Cs2PaF7 (space group C2/c), holes by HSE06 + spin-orbit coupling (remark: The holes are so heavy that they may hop rather than move in bands, which the calculation assumes) => absolute Seebeck coefficient S(T = 600 K) at doping level N = 1e+18 cm⁻³ 784 μV K⁻¹, absolute Seebeck coefficient S(T = 600 K) at doping level N = 1e+19 cm⁻³ 586 μV K⁻¹, absolute Seebeck coefficient S(T = 600 K) at doping level N = 1e+20 cm⁻³ 387 μV K⁻¹, absolute Seebeck coefficient S(T = 600 K) at doping level N = 1e+21 cm⁻³ 185 μV K⁻¹
Ag4ZrSe4 (space group I-42m), holes by r2SCAN + spin-orbit coupling => absolute Seebeck coefficient S(T = 600 K) at doping level N = 1e+18 cm⁻³ 706 μV K⁻¹, absolute Seebeck coefficient S(T = 600 K) at doping level N = 1e+19 cm⁻³ 508 μV K⁻¹, absolute Seebeck coefficient S(T = 600 K) at doping level N = 1e+20 cm⁻³ 314 μV K⁻¹, absolute Seebeck coefficient S(T = 600 K) at doping level N = 1e+21 cm⁻³ 139 μV K⁻¹
Ba3InRhO6 (space group R-3c), n-type conduction by r2SCAN + spin-orbit coupling => absolute Seebeck coefficient S(T = 600 K) at doping level N = 1e+18 cm⁻³ -500 μV K⁻¹, absolute Seebeck coefficient S(T = 600 K) at doping level N = 1e+19 cm⁻³ -305 μV K⁻¹, absolute Seebeck coefficient S(T = 600 K) at doping level N = 1e+20 cm⁻³ -136 μV K⁻¹, absolute Seebeck coefficient S(T = 600 K) at doping level N = 1e+21 cm⁻³ -60 μV K⁻¹
BaAgTeF (space group P4/nmm), holes by HSE06 + spin-orbit coupling => absolute Seebeck coefficient S(T = 600 K) at doping level N = 1e+18 cm⁻³ 554 μV K⁻¹, absolute Seebeck coefficient S(T = 600 K) at doping level N = 1e+19 cm⁻³ 356 μV K⁻¹, absolute Seebeck coefficient S(T = 600 K) at doping level N = 1e+20 cm⁻³ 165 μV K⁻¹, absolute Seebeck coefficient S(T = 600 K) at doping level N = 1e+21 cm⁻³ 57 μV K⁻¹
pucherite (bismuth vanadium tetraoxide), holes by r2SCAN + spin-orbit coupling => absolute Seebeck coefficient S(T = 600 K) at doping level N = 1e+18 cm⁻³ 726 μV K⁻¹, absolute Seebeck coefficient S(T = 600 K) at doping level N = 1e+19 cm⁻³ 528 μV K⁻¹, absolute Seebeck coefficient S(T = 600 K) at doping level N = 1e+20 cm⁻³ 333 μV K⁻¹, absolute Seebeck coefficient S(T = 600 K) at doping level N = 1e+21 cm⁻³ 153 μV K⁻¹
Ca2BiF (space group P21/c), n-type conduction by r2SCAN + spin-orbit coupling (remark: The undoped crystal's own electrons and holes change the coefficient by 10 μV/K or more up to 10¹⁸ per cm³ at 900 K, and the second set's often at heavier doping and lower temperature too. Those values hang on the gap, and on giving electrons and holes the same relaxation time. r2SCAN usually makes a gap too narrow) => absolute Seebeck coefficient S(T = 600 K) at doping level N = 1e+18 cm⁻³ -593 μV K⁻¹, absolute Seebeck coefficient S(T = 600 K) at doping level N = 1e+19 cm⁻³ -397 μV K⁻¹, absolute Seebeck coefficient S(T = 600 K) at doping level N = 1e+20 cm⁻³ -217 μV K⁻¹, absolute Seebeck coefficient S(T = 600 K) at doping level N = 1e+21 cm⁻³ -105 μV K⁻¹
Ba4Ti3O10 (space group I4/mmm), n-type conduction by r2SCAN + spin-orbit coupling => absolute Seebeck coefficient S(T = 600 K) at doping level N = 1e+18 cm⁻³ -602 μV K⁻¹, absolute Seebeck coefficient S(T = 600 K) at doping level N = 1e+19 cm⁻³ -404 μV K⁻¹, absolute Seebeck coefficient S(T = 600 K) at doping level N = 1e+20 cm⁻³ -208 μV K⁻¹, absolute Seebeck coefficient S(T = 600 K) at doping level N = 1e+21 cm⁻³ -59 μV K⁻¹
ordered Ga0.75Al0.25N (space group Pm), n-type conduction by HSE06 + spin-orbit coupling => absolute Seebeck coefficient S(T = 600 K) at doping level N = 1e+18 cm⁻³ -398 μV K⁻¹, absolute Seebeck coefficient S(T = 600 K) at doping level N = 1e+19 cm⁻³ -208 μV K⁻¹, absolute Seebeck coefficient S(T = 600 K) at doping level N = 1e+20 cm⁻³ -68 μV K⁻¹
InSb2S4Cl (space group C2/m), n-type conduction by HSE06 + spin-orbit coupling => absolute Seebeck coefficient S(T = 600 K) at doping level N = 1e+18 cm⁻³ -582 μV K⁻¹, absolute Seebeck coefficient S(T = 600 K) at doping level N = 1e+19 cm⁻³ -383 μV K⁻¹, absolute Seebeck coefficient S(T = 600 K) at doping level N = 1e+20 cm⁻³ -185 μV K⁻¹, absolute Seebeck coefficient S(T = 600 K) at doping level N = 1e+21 cm⁻³ -36 μV K⁻¹
ordered Ba0.5Sr0.5O (space group R-3m), n-type conduction by HSE06 + spin-orbit coupling => absolute Seebeck coefficient S(T = 600 K) at doping level N = 1e+18 cm⁻³ -606 μV K⁻¹, absolute Seebeck coefficient S(T = 600 K) at doping level N = 1e+19 cm⁻³ -409 μV K⁻¹, absolute Seebeck coefficient S(T = 600 K) at doping level N = 1e+20 cm⁻³ -218 μV K⁻¹, absolute Seebeck coefficient S(T = 600 K) at doping level N = 1e+21 cm⁻³ -71 μV K⁻¹
Ba2Y2O5 (space group P4/mmm), n-type conduction by HSE06 + spin-orbit coupling => absolute Seebeck coefficient S(T = 600 K) at doping level N = 1e+18 cm⁻³ -543 μV K⁻¹, absolute Seebeck coefficient S(T = 600 K) at doping level N = 1e+19 cm⁻³ -347 μV K⁻¹, absolute Seebeck coefficient S(T = 600 K) at doping level N = 1e+20 cm⁻³ -163 μV K⁻¹, absolute Seebeck coefficient S(T = 600 K) at doping level N = 1e+21 cm⁻³ -53 μV K⁻¹
ScPS4 (scandium thiophosphate) (space group P-1), n-type conduction by HSE06 + spin-orbit coupling => absolute Seebeck coefficient S(T = 600 K) at doping level N = 1e+18 cm⁻³ -650 μV K⁻¹, absolute Seebeck coefficient S(T = 600 K) at doping level N = 1e+19 cm⁻³ -452 μV K⁻¹, absolute Seebeck coefficient S(T = 600 K) at doping level N = 1e+20 cm⁻³ -256 μV K⁻¹, absolute Seebeck coefficient S(T = 600 K) at doping level N = 1e+21 cm⁻³ -81 μV K⁻¹
Ba2CaPd3O6 (space group Fmmm), holes by HSE06 + spin-orbit coupling => absolute Seebeck coefficient S(T = 600 K) at doping level N = 1e+18 cm⁻³ 736 μV K⁻¹, absolute Seebeck coefficient S(T = 600 K) at doping level N = 1e+19 cm⁻³ 538 μV K⁻¹, absolute Seebeck coefficient S(T = 600 K) at doping level N = 1e+20 cm⁻³ 339 μV K⁻¹, absolute Seebeck coefficient S(T = 600 K) at doping level N = 1e+21 cm⁻³ 133 μV K⁻¹
LiBeAs (space group P4/nmm), n-type conduction by HSE06 + spin-orbit coupling => absolute Seebeck coefficient S(T = 600 K) at doping level N = 1e+18 cm⁻³ -498 μV K⁻¹, absolute Seebeck coefficient S(T = 600 K) at doping level N = 1e+19 cm⁻³ -303 μV K⁻¹, absolute Seebeck coefficient S(T = 600 K) at doping level N = 1e+20 cm⁻³ -143 μV K⁻¹, absolute Seebeck coefficient S(T = 600 K) at doping level N = 1e+21 cm⁻³ -111 μV K⁻¹
Bi2O2S (bismuth oxysulphide) (space group I4/mmm), n-type conduction by HSE06 + spin-orbit coupling => absolute Seebeck coefficient S(T = 600 K) at doping level N = 1e+18 cm⁻³ -401 μV K⁻¹, absolute Seebeck coefficient S(T = 600 K) at doping level N = 1e+19 cm⁻³ -212 μV K⁻¹, absolute Seebeck coefficient S(T = 600 K) at doping level N = 1e+20 cm⁻³ -82 μV K⁻¹
SnO(SO4) (space group C2/c), holes by HSE06 + spin-orbit coupling (remark: The holes are so heavy that they may hop rather than move in bands, which the calculation assumes) => absolute Seebeck coefficient S(T = 600 K) at doping level N = 1e+18 cm⁻³ 814 μV K⁻¹, absolute Seebeck coefficient S(T = 600 K) at doping level N = 1e+19 cm⁻³ 616 μV K⁻¹, absolute Seebeck coefficient S(T = 600 K) at doping level N = 1e+20 cm⁻³ 417 μV K⁻¹, absolute Seebeck coefficient S(T = 600 K) at doping level N = 1e+21 cm⁻³ 215 μV K⁻¹
NZP-type BaZr4(PO4)6, n-type conduction by r2SCAN + spin-orbit coupling (remark: The electrons are so heavy that they may hop rather than move in bands, which the calculation assumes) => absolute Seebeck coefficient S(T = 600 K) at doping level N = 1e+18 cm⁻³ -757 μV K⁻¹, absolute Seebeck coefficient S(T = 600 K) at doping level N = 1e+19 cm⁻³ -558 μV K⁻¹, absolute Seebeck coefficient S(T = 600 K) at doping level N = 1e+20 cm⁻³ -360 μV K⁻¹, absolute Seebeck coefficient S(T = 600 K) at doping level N = 1e+21 cm⁻³ -164 μV K⁻¹
Sb2AsSe2 (space group C2/m), electrons by r2SCAN + spin-orbit coupling (remark: The undoped crystal's own electrons and holes change the coefficient by 10 μV/K or more up to 10¹⁸ per cm³ at 300 K, up to 10¹⁹ at 600 K and up to 10²⁰ at 900 K, and the second set's often at heavier doping and lower temperature too. Those values hang on the gap, and on giving electrons and holes the same relaxation time. r2SCAN usually makes a gap too narrow. HSE06 gives these bands a gap of 0.29 eV) => absolute Seebeck coefficient S(T = 600 K) at doping level N = 1e+18 cm⁻³ -107 μV K⁻¹, absolute Seebeck coefficient S(T = 600 K) at doping level N = 1e+19 cm⁻³ -178 μV K⁻¹, absolute Seebeck coefficient S(T = 600 K) at doping level N = 1e+20 cm⁻³ -122 μV K⁻¹
InGa2AlO6 (space group C2/c), n-type conduction by r2SCAN + spin-orbit coupling => absolute Seebeck coefficient S(T = 600 K) at doping level N = 1e+18 cm⁻³ -424 μV K⁻¹, absolute Seebeck coefficient S(T = 600 K) at doping level N = 1e+19 cm⁻³ -232 μV K⁻¹, absolute Seebeck coefficient S(T = 600 K) at doping level N = 1e+20 cm⁻³ -81 μV K⁻¹
layered LiCoO2 (space group R-3m), electrons by HSE06 + spin-orbit coupling => absolute Seebeck coefficient S(T = 600 K) at doping level N = 1e+18 cm⁻³ -815 μV K⁻¹, absolute Seebeck coefficient S(T = 600 K) at doping level N = 1e+19 cm⁻³ -617 μV K⁻¹, absolute Seebeck coefficient S(T = 600 K) at doping level N = 1e+20 cm⁻³ -419 μV K⁻¹, absolute Seebeck coefficient S(T = 600 K) at doping level N = 1e+21 cm⁻³ -228 μV K⁻¹
RbScCr2O8 (space group C2/m), electrons by HSE06 + spin-orbit coupling => absolute Seebeck coefficient S(T = 600 K) at doping level N = 1e+18 cm⁻³ -677 μV K⁻¹, absolute Seebeck coefficient S(T = 600 K) at doping level N = 1e+19 cm⁻³ -479 μV K⁻¹, absolute Seebeck coefficient S(T = 600 K) at doping level N = 1e+20 cm⁻³ -285 μV K⁻¹, absolute Seebeck coefficient S(T = 600 K) at doping level N = 1e+21 cm⁻³ -126 μV K⁻¹
AgAsS (space group Pnma), holes by r2SCAN + spin-orbit coupling (remark: The undoped crystal's own electrons and holes change the coefficient by 10 μV/K or more up to 10¹⁸ per cm³ at 300 K, up to 10¹⁹ at 600 K and up to 10²⁰ at 900 K, and the second set's often at heavier doping and lower temperature too. Those values, of which some even have their sign reversed, hang on the gap, and on giving electrons and holes the same relaxation time. r2SCAN usually makes a gap too narrow. HSE06 gives these bands a gap of 0.60 eV) => absolute Seebeck coefficient S(T = 600 K) at doping level N = 1e+18 cm⁻³ -51 μV K⁻¹, absolute Seebeck coefficient S(T = 600 K) at doping level N = 1e+19 cm⁻³ 37 μV K⁻¹, absolute Seebeck coefficient S(T = 600 K) at doping level N = 1e+20 cm⁻³ 116 μV K⁻¹, absolute Seebeck coefficient S(T = 600 K) at doping level N = 1e+21 cm⁻³ 72 μV K⁻¹
Zn2GeSiAs4 (space group I-4), holes by r2SCAN + spin-orbit coupling (remark: The undoped crystal's own electrons and holes change the coefficient by 10 μV/K or more up to 10¹⁸ per cm³ at 900 K, and the second set's often at heavier doping and lower temperature too. Those values hang on the gap, and on giving electrons and holes the same relaxation time. r2SCAN usually makes a gap too narrow. HSE06 gives these bands a gap of 1.34 eV) => absolute Seebeck coefficient S(T = 600 K) at doping level N = 1e+18 cm⁻³ 560 μV K⁻¹, absolute Seebeck coefficient S(T = 600 K) at doping level N = 1e+19 cm⁻³ 365 μV K⁻¹, absolute Seebeck coefficient S(T = 600 K) at doping level N = 1e+20 cm⁻³ 193 μV K⁻¹, absolute Seebeck coefficient S(T = 600 K) at doping level N = 1e+21 cm⁻³ 79 μV K⁻¹
NaSr3TaO6 (space group R-3c), electrons by HSE06 + spin-orbit coupling => absolute Seebeck coefficient S(T = 600 K) at doping level N = 1e+18 cm⁻³ -712 μV K⁻¹, absolute Seebeck coefficient S(T = 600 K) at doping level N = 1e+19 cm⁻³ -514 μV K⁻¹, absolute Seebeck coefficient S(T = 600 K) at doping level N = 1e+20 cm⁻³ -317 μV K⁻¹, absolute Seebeck coefficient S(T = 600 K) at doping level N = 1e+21 cm⁻³ -128 μV K⁻¹